Q: What does RPBE give for Mg at the symmetric Σ9 (114)[1-10] tilt GB in Ir (fcc) (0.8 solute atoms/nm²) (remark: the same calculation in r2SCAN missed its lab check; a lower structure may exist)?
A: The E_seg at the most stable site (reference: most stable site in bulk Ir, negative = bound) is -0.75 eV.